First-principles data

SevenNet-0 (machine-learned potential) predicts that the (001) face of FeSi-type PtAl (7.3 Å thick film) has a specific surface energy of 1.07 J/m².

DFT (r2SCAN) predicts that the (11-20) face of GaAlBi2 (P3m1) (4.5 Å thick film) has a specific surface energy of 0.35 J/m².